DFT results

## Na₃AgAu₂Bi₂ (space group #12)
r2SCAN+rVV10 results
density: 8.10 g/cm³
energy above competing phases: 29 meV/atom
cohesive energy: 2.71 eV/atom
states at Fermi level: 0.02 per eV per atom

## Ag₂GeTe₃ (space group #44)
r2SCAN+rVV10 results
volume: 31 Å³/atom

## Ba2NiO3 (space group Cmcm)
r2SCAN+U results
calculated least direct gap: 1.78 eV

## Mn3Fe2O2F8 (space group P21/c)
a study of an altermagnet's splitting in HSE06 (with r2SCAN+U's k-mesh correction) results
remark: from a coarse k-mesh
mean altermagnetic splitting in HSE06: 0.071 eV

## Rb₂PtH₆ (space group #225)
r2SCAN results
density: 4.02 g/cm³
energy above competing phases: -101 meV/atom
cohesive energy: 2.83 eV/atom

## Zr₂SnSe₆ (space group #162)
r2SCAN+rVV10 results
volume: 26 Å³/atom

## CsAu₂As (space group #129)
r2SCAN+rVV10 results
density: 8.40 g/cm³
cohesive energy: 3.27 eV/atom

## TeOF4 (space group I4/mmm)
a learned potential, on a structure that the potential relaxed and DFT didn't results
volume by a learned potential, on a structure that it relaxed and DFT didn't: 14.54 Å³ per atom
formation energy by a learned potential, on a structure that it relaxed and DFT didn't: -1.811 eV per atom
energy above rivals by a learned potential, on a structure that it relaxed and DFT didn't: 47 meV per atom